{"formula": "single interstitial Be atom in a-W₃₆Si₁₄N₅₀", "case": "inserted into the largest voids, then relaxed, average over sites", "xc": "PBEsol on r²SCAN geometries", "remark": "the same calculation in r2SCAN missed its lab check; a learned potential made the glass; single hops understate the barrier to diffusion", "lowest single-hop migration barrier [eV]": 0.73, "solution energy at the transition state of the lowest-barrier hop (bulk Be reference) [eV]": -0.12}
{"formula": "single interstitial Au atom in a-Zr₄₁Si₁₁N₄₈", "case": "inserted into the largest voids, then relaxed, average over sites", "xc": "RPBE on r²SCAN geometries", "remark": "the same calculation in r2SCAN missed its lab check; a learned potential made the glass; single hops understate the barrier to diffusion", "lowest single-hop migration barrier [eV]": 0.90, "solution energy at the transition state of the lowest-barrier hop (bulk Au reference) [eV]": 1.44}
{"formula": "single interstitial Sn atom in a-Pd₈₀Si₂₀", "case": "inserted into the largest voids, then relaxed, average over sites", "xc": "r2SCAN", "remark": "this method missed its lab check; a learned potential made the glass; single hops understate the barrier to diffusion", "lowest single-hop migration barrier [eV]": 0.99}
{"formula": "single interstitial Ag atom in a-Pd₈₀Si₂₀", "case": "inserted into the largest voids, then relaxed, average over sites", "xc": "PBEsol on r²SCAN geometries", "remark": "the same calculation in r2SCAN missed its lab check; a learned potential made the glass; single hops understate the barrier to diffusion", "lowest single-hop migration barrier [eV]": 0.99}